r²SCAN run on Co3Ir (space group Pmm2) finished: bulk elastic modulus = 228 GPa
r²SCAN run on GeO2 (space group Pbcn) finished: avg. Bader vol. (Ge) = 6.0 Å^3, avg. Bader vol. (O) = 10.9 Å^3